| Formula | System | Theory | Remark | Integrated IR absorption intensity per cell, polarised along the surface normal [km/mol] |
|---|---|---|---|---|
| α-cristobalite SiO2(101) surface with 4.9 single silanol groups per nm² | band of the bend of OH bonded to Hf and Si (one mode per cell) at the reacting site after the step Hf-O-H* + SiH3(NiPr2) → Hf-O-SiH3* + HNiPr2 (earlier: HfCl4 binds at O-H and loses Cl as HCl, then H2O replaces the grafted group's Cl with OH, releasing HCl (three times)), 1.6 nm² per periodic cell | rev-vdW-DF2 | not checked against measurements; the product may have lower forms | 8.6 |